Calculated properties

At the PBE level, ordered MgS0.8Te0.2 (I-4m2) shows a mass density of 2.504 g/cc, an average nearest-neighbor distance of 2.510 Å, a cell parameter a of 4.159 Å, a c-axis length of 28.93 Å and an average of the 4 shortest interatomic distances from the Mg site of 2.537 Å.